First-principles data

Compound; Symmetry; Case; Method; Result; lab value
Ge2 In1 Lu1 O7; C2/m, #12; -; BEEF-vdW; "strong-absorption onset (α = 10 μm⁻¹) 4.072 eV; reflectance R at λ = 589 nm 10.95 %; refractive index at a wavelength of 589 nm 1.989; 589 nm extinction coefficient 0.000; refractive index at a wavelength of 193 nm 2.076; 193 nm extinction coefficient 0.609"; -
Ge1 O8 Si1 Ti2; I4̄m2, #119; -; SCAN+rVV10; "strong-absorption onset (α = 10 μm⁻¹) 3.555 eV; reflectance R at λ = 589 nm 17.70 %; refractive index at a wavelength of 589 nm 2.453; 589 nm extinction coefficient 0.000; refractive index at a wavelength of 193 nm 1.888; 193 nm extinction coefficient 1.451"; -
O6 S2 Sn1; P3̄m1, #164; -; rev-vdW-DF2; "strong-absorption onset (α = 10 μm⁻¹) 2.763 eV; reflectance R at λ = 589 nm 12.84 %; refractive index at a wavelength of 589 nm 2.117; 589 nm extinction coefficient 0.000; refractive index at a wavelength of 193 nm 2.075; 193 nm extinction coefficient 0.812"; -
chalcopyrite magnesium germanium phosphide; -; -; LAK; "strong-absorption onset (α = 10 μm⁻¹) 2.761 eV; reflectance R at λ = 589 nm 27.04 %; refractive index at a wavelength of 589 nm 3.167; 589 nm extinction coefficient 0.000; refractive index at a wavelength of 193 nm 1.839; 193 nm extinction coefficient 2.440"; -
La2 O6 Pb1 Sn1; R3, #146; -; DFT (PBEsol); "strong-absorption onset (α = 10 μm⁻¹) 2.945 eV; reflectance R at λ = 589 nm 18.45 %; refractive index at a wavelength of 589 nm 2.506; 589 nm extinction coefficient 0.000; refractive index at a wavelength of 193 nm 2.255; 193 nm extinction coefficient 1.313"; -
B1 N5 Sc3 Y1; Imm2, #44; -; GW (G0W0@HSE06); "strong-absorption onset (α = 10 μm⁻¹) 1.990 eV; reflectance R at λ = 589 nm 31.51 %; refractive index at a wavelength of 589 nm 3.451; 589 nm extinction coefficient 0.587; refractive index at a wavelength of 193 nm 2.239; 193 nm extinction coefficient 1.406"; -
Ba1 Ni1 O8 Se2; R3̄, #148; -; r2SCAN meta-GGA; "strong-absorption onset (α = 10 μm⁻¹) 4.479 eV; reflectance R at λ = 589 nm 10.38 %; refractive index at a wavelength of 589 nm 1.951; 589 nm extinction coefficient 0.000; refractive index at a wavelength of 193 nm 1.973; 193 nm extinction coefficient 0.545"; -
Al1 Cl1 S1; R3m, #160; +1.6% [112̄0] uniaxial strain; HSE06+D3; "strong-absorption onset (α = 10 μm⁻¹) 6.023 eV; reflectance R at λ = 589 nm 9.995 %; refractive index at a wavelength of 589 nm 1.925; 589 nm extinction coefficient 0.000; refractive index at a wavelength of 193 nm 2.692; 193 nm extinction coefficient 0.287"; -
KCO2H; Cmcm; +2% biaxial strain in the (100) plane, other dimensions held; HSE06 hybrid DFT; "strong-absorption onset (α = 10 μm⁻¹) 7.302 eV; reflectance R at λ = 589 nm 3.583 %; refractive index at a wavelength of 589 nm 1.467; 589 nm extinction coefficient 0.000; refractive index at a wavelength of 193 nm 1.658; 193 nm extinction coefficient 0.002"; -
In4Ga3AlAs8; P-4m2; -; TASK; "strong-absorption onset (α = 10 μm⁻¹) 2.345 eV; 193 nm extinction coefficient 2.357"; -
InAl5P2As4; P3m1; -1.5% biaxial strain in the (0001) plane; DD-PBE0; "strong-absorption onset (α = 10 μm⁻¹) 3.153 eV; reflectance R at λ = 589 nm 27.61 %; refractive index at a wavelength of 589 nm 3.213; 589 nm extinction coefficient 0.074; refractive index at a wavelength of 193 nm 1.651; 193 nm extinction coefficient 2.886"; -
Kr; R-3m; -; GW (G0W0@HSE06); "strong-absorption onset (α = 10 μm⁻¹) 12.06 eV; reflectance R at λ = 589 nm 2.377 %; refractive index at a wavelength of 589 nm 1.365; 589 nm extinction coefficient 0.000; refractive index at a wavelength of 193 nm 1.410; 193 nm extinction coefficient 0.000"; Kr (solid, Fm-3m): refractive index 1.367 (at 589 nm, 67 K)